monoclinic ordered Ba₀.₂₅Sr₀.₂₅Ca₀.₅N₂ (P2)
functional: PBEsol
computed band gap: 0.00 eV

tetragonal Ca₄GeS₅ (I4)
functional: HSE06
computed band gap: 2.91 eV